Formula & System & Method & Remark & Result \\
\hline
polar tetragonal (P4mm) KNbO$_3$(001) slab between the (001) faces of two short-circuited iron electrodes & 17 cation planes thick, ending in KO, bcc Fe strained to fit the film, abrupt single-domain model, planes counted from the interface that the polarization points away from & r2SCAN+rVV10 & not checked against measurements & mean QTAIM charge of the cations in cation plane 7 0.83 e; mean QTAIM charge of the cations in cation plane 8 2.87 e; mean QTAIM charge of the cations in cation plane 9 0.83 e; mean QTAIM charge of the cations in cation plane 10 2.87 e; mean QTAIM charge of the cations in cation plane 11 0.83 e; mean QTAIM charge of the cations in cation plane 12 2.87 e \\
ferroelectric Pca2_1 HfO$_2$(001) film sandwiched between Mo(110) electrodes under short-circuit conditions & 8 cation planes thick, bcc Mo strained to fit the film, abrupt single-domain model, polarization counted from cubic fluorite, with 1 O added for each outermost cation at its top interface, polarized away from the top interface, planes counted from the interface that the polarization points away from & r2SCAN+rVV10 & not checked against measurements & mean QTAIM charge of the cations in cation plane 7 2.65 e; mean QTAIM charge of the cations in cation plane 8 2.31 e \\